Computed values

Fe3Pt4Ni5 [Amm2], +1.5% biaxial strain in the (010) plane by PBEsol => volume per atom 12.6 Å3/atom
Sc2Ge2Te5 [P-3m1], -0.8% biaxial strain in the (10-10) plane by LDA => volume per atom 26.8 Å3/atom